Calculated properties

Crystal  Symmetry  Functional  Result
ScIn3N4  Pm-3m  DFT-PBE  density ρ 7.287 g/cm3; ⟨dNN⟩ 2.332 Å; cell parameter a 4.665 Å; average distance between Sc and its 6 nearest neighbours 2.332 Å; average distance between In and its 6 nearest neighbours 2.332 Å
InAlO3  Cm  DFT-PBE  density ρ 5.439 g/cm3; ⟨dNN⟩ 1.912 Å; cell parameter a 12.30 Å; lattice parameter b 3.179 Å; c lattice constant 5.968 Å; cell angle beta (conventional cell) 96.86 °
In3Al2As4P  Imm2  DFT-PBE  density ρ 4.589 g/cm3; ⟨dNN⟩ 2.518 Å; cell parameter a 4.210 Å; lattice parameter b 21.06 Å; c lattice constant 5.952 Å; average distance between As and its 4 nearest neighbours 2.582 Å
Se5S4  P1  PBE+D3(BJ)  density ρ 4.092 g/cm3; ⟨dNN⟩ 2.264 Å; cell parameter a 6.312 Å; lattice parameter b 6.358 Å; c lattice constant 6.367 Å; average distance between Se and its 2 nearest neighbours 2.300 Å
Al8P4Sb3As  R3m  DFT-PBEsol  density ρ 3.392 g/cm3; ⟨dNN⟩ 2.434 Å; cell parameter a 8.132 Å; c lattice constant 20.00 Å; average distance between As and its 4 nearest neighbours 2.475 Å; average distance between Sb and its 4 nearest neighbours 2.595 Å
Nb3Co5Ni3  Cm  DFT-PBE  density ρ 9.060 g/cm3; ⟨dNN⟩ 2.536 Å; cell parameter a 8.181 Å; lattice parameter b 3.687 Å; c lattice constant 9.476 Å; cell angle beta (conventional cell) 106.0 °
TaNbTeSe7  P1  DFT-PBEsol  density ρ 6.939 g/cm3; ⟨dNN⟩ 2.608 Å; cell parameter a 5.896 Å; lattice parameter b 6.046 Å; c lattice constant 6.408 Å; average distance between Te and its 5 nearest neighbours 2.919 Å
silver metaantimonate  P4/mbm  DFT-PBEsol  density ρ 7.687 g/cm3; ⟨dNN⟩ 2.089 Å; cell parameter a 5.488 Å; c lattice constant 3.983 Å; average distance between Sb and its 6 nearest neighbours 2.006 Å
HfZr3N4  Pm-3m  DFT-r2SCAN  density ρ 8.848 g/cm3; ⟨dNN⟩ 2.284 Å; cell parameter a 4.569 Å; average distance between Zr and its 6 nearest neighbours 2.284 Å; average distance between Hf and its 6 nearest neighbours 2.284 Å
BaSrZrTiO6  F-43m  DFT (LDA)  density ρ 5.891 g/cm3; ⟨dNN⟩ 2.139 Å; cell parameter a 8.035 Å; average distance between Ba and its 12 nearest neighbours 2.841 Å; average distance between Sr and its 12 nearest neighbours 2.841 Å
Si4Sn3Ge  Pm-3m  DFT-PBE  density ρ 5.211 g/cm3; ⟨dNN⟩ 2.783 Å; cell parameter a 5.566 Å; average distance between Sn and its 6 nearest neighbours 2.783 Å; average distance between Ge and its 6 nearest neighbours 2.783 Å
GeSi5P2N6  Pm  DFT-PBE  density ρ 3.143 g/cm3; ⟨dNN⟩ 1.824 Å; cell parameter a 8.543 Å; lattice parameter b 2.979 Å; c lattice constant 8.561 Å; cell angle beta (conventional cell) 119.5 °
Al2B3As3P2  Cm  DFT-PBEsol  density ρ 3.882 g/cm3; ⟨dNN⟩ 2.104 Å; cell parameter a 12.00 Å; lattice parameter b 3.503 Å; c lattice constant 8.706 Å; cell angle beta (conventional cell) 119.3 °
NaLi3Nb4O12  R3  DFT-PBEsol  density ρ 4.611 g/cm3; ⟨dNN⟩ 1.938 Å; cell parameter a 5.238 Å; c lattice constant 27.62 Å; average distance between Li and its 6 nearest neighbours 2.183 Å; average distance between Na and its 6 nearest neighbours 2.350 Å
Si2GeC  P-4m2  DFT-PBEsol  density ρ 3.897 g/cm3; ⟨dNN⟩ 2.063 Å; average distance between Ge and its 4 nearest neighbours 2.325 Å; average distance between C and its 4 nearest neighbours 1.976 Å
Ni8As6BiSb  Fmm2  DFT-PBE  density ρ 8.298 g/cm3; ⟨dNN⟩ 2.455 Å; cell parameter a 7.471 Å; lattice parameter b 10.24 Å; c lattice constant 13.08 Å; average distance between Bi and its 6 nearest neighbours 2.687 Å
Sc6AlGa3N10  Amm2  DFT-r2SCAN  density ρ 5.058 g/cm3; ⟨dNN⟩ 2.139 Å; cell parameter a 4.402 Å; lattice parameter b 4.402 Å; c lattice constant 21.89 Å; average distance between Ga and its 6 nearest neighbours 2.196 Å
Bi8Te5Se  P2/m  PBE+D3(BJ)  density ρ 8.536 g/cm3; ⟨dNN⟩ 3.081 Å; cell parameter a 7.635 Å; lattice parameter b 4.414 Å; c lattice constant 14.03 Å; cell angle beta (conventional cell) 100.7 °
CdZnGe2O6  R3  DFT-PBE  density ρ 5.913 g/cm3; ⟨dNN⟩ 1.930 Å; cell parameter a 5.120 Å; c lattice constant 15.55 Å; average distance between Ge and its 6 nearest neighbours 1.937 Å
Ca2ZnBN3  I4/mmm  DFT-PBE  density ρ 3.440 g/cm3; ⟨dNN⟩ 1.837 Å; cell parameter a 4.944 Å; c lattice constant 15.67 Å; mean nearest-neighbor distance dNN(Ca) 2.375 Å; mean nearest-neighbor distance dNN(Zn) 1.940 Å
RuIr3  Pm-3m  DFT-PBE  density ρ 19.66 g/cm3; ⟨dNN⟩ 2.725 Å; cell parameter a 3.854 Å; average distance between Ir and its 12 nearest neighbours 2.725 Å; average distance between Ru and its 12 nearest neighbours 2.725 Å
Cs2SrPbF6  Fm-3m  DFT-PBE  density ρ 4.865 g/cm3; ⟨dNN⟩ 2.621 Å; cell parameter a 9.730 Å; average distance between Sr and its 6 nearest neighbours 2.411 Å; average distance between Pb and its 6 nearest neighbours 2.454 Å
NaLiSr2H6  Fm-3m  DFT-PBE  density ρ 2.834 g/cm3; ⟨dNN⟩ 2.080 Å; average distance between Sr and its 12 nearest neighbours 2.799 Å
PbGeSi10  P1  DFT-PBEsol  density ρ 3.606 g/cm3; ⟨dNN⟩ 2.379 Å